Simulation summary

At the DFT-PBEsol level, Ti6PdAu (space group Pm-3) shows an average linear CTE at room temperature from full quasi-harmonic PBEsol calculations of 9.9 ppm/K and an absolute ratio of negative- to positive-Grüneisen mode contributions to thermal expansion at room temperature (PBEsol) of 0.00 %.
According to DFT-PBEsol, Ti10SiSb5 (space group I422) has an average linear CTE at room temperature from full quasi-harmonic PBEsol calculations of 10.3 ppm/K and an absolute ratio of negative- to positive-Grüneisen mode contributions to thermal expansion at room temperature (PBEsol) of 0.00 %.
At the DFT-PBEsol level, Co3RuPd2 (space group P21/m) shows an average linear CTE at room temperature from full quasi-harmonic PBEsol calculations of 11.2 ppm/K and an absolute ratio of negative- to positive-Grüneisen mode contributions to thermal expansion at room temperature (PBEsol) of 0.00 %.